Simulation summary

gaseous MoF5(SMe), name: pentafluoro(methanethiolato)molybdenum / ωB97X-D3(BJ) / widest F–Mo–S angle: 165 deg